Crystal	Space group	Functional	Cell volume per atom [A^3/atom]
RuFe5Ti6	Immm	r²SCAN	13.0
BiAgFr2	Cmcm	r²SCAN+rVV10	44.4